First-principles data

Sn₂GeSiO₈ (I4̄) was studied in MACE-MPA-0 (machine-learned potential) (remark: without LO-TO splitting), where its highest Γ-point phonon frequency equals 822 1/cm.
Within DFT-r2SCAN, TiGe (P6₃/mmc) (remark: without LO-TO splitting) is found to have a highest Γ-point phonon frequency of 310 1/cm.